Compound	Space group	Method	Formation energy [eV/atom]
nickel dichromate	Pa-3	r2SCAN+U	-1.53
BiInSn6Te8	Fm-3m	r2SCAN meta-GGA	-0.27
Ge2SbTeZr2	Pmma	r2SCAN meta-GGA	-0.76
Ag9Au17Te	Imm2	r2SCAN meta-GGA	-0.03
Fe2Ga5Al	C2/m	r2SCAN+rVV10	-0.13
Au2GaGe3As	Pmma	r2SCAN meta-GGA	-0.07
C6LaSi	P-1	r2SCAN+D4	-0.21
O6SnSr3	P2_1/c	r2SCAN meta-GGA	-2.45